DFT results

According to r2SCAN+rVV10//rev-vdW-DF2, H* + Ru(CH3)Cl3* → CH4* + RuCl3* on Al-terminated RuAl(100) (remark: the same calculation in rev-vdW-DF2 missed its lab check) has an activation barrier from the separately adsorbed reactants of 0.68 eV.

At the ωB97M-V/SMD//B3LYP-D4 with no outer waters level, the [Ti(H3SiO4)(OH)(H2O)4]2+ cation in aqueous media (octahedral, singlet, ligand bound by 1 O, protonated at O ×3; ligand, in any protonation state: silicate) shows an intrinsic atomic orbital charge on Ti of 1.55 e, an intrinsic atomic orbital charge on the H3SiO4 ligand of -0.23 e, a mean intrinsic atomic orbital charge per water ligand of 0.22 e, an intrinsic atomic orbital charge on the hydroxide ligand of -0.21 e and an intrinsic atomic orbital charge on the most positive H of 0.459 e.

At the ωB97M-V//ωB97X-D3(BJ) level, gaseous Hf(EtCp)(NMe2)2 (name: bis(dimethylamido)(ethylcyclopentadienyl)hafnium) shows a Hf 5d share of the orbital emptied by vertical ionization of 64 %, a Hf 6s share of the orbital emptied by vertical ionization of 24 %, a C 2p share of the orbital emptied by vertical ionization of 6 %, a share of the orbital emptied by vertical ionization that lies outside the free atoms' occupied shells of 4 % and a root-mean-square radius of the orbital emptied by vertical ionization of 1.8 Å.

At the ωB97M-V//ωB97X-D3(BJ) level, gaseous WO2Br2 (name: dibromodioxotungsten) (remark: not checked against measurements) shows a vertical ionization energy of 11.46 eV, an adiabatic ionization energy of 11.29 eV, a vertical electron affinity of 1.90 eV, an adiabatic electron affinity of 2.44 eV and an anion vertical detachment energy of 3.05 eV.